First-principles data

TiNb7 in I4/mmm, W substituting for Nb (site 1 of 3), 1 in 28 / r2SCAN / density of states N(E) averaged over approximately E<sub>F</sub> ± 0.4 eV 1.427 states/eV per atom
A-site-ordered perovskite LaRu<sub>4</sub>Cu<sub>3</sub>O<sub>12</sub>, sulfur dopant on an oxygen site, sublattice concentration 1/24 / r2SCAN / density of states N(E) averaged over approximately E<sub>F</sub> ± 0.4 eV 0.731 states/eV per atom